Calculated properties

With hybrid DFT (HSE06), we obtain for Na₄GeO₄ (sodium orthogermanate) [P1̄] a calculated band gap of 4.66 eV.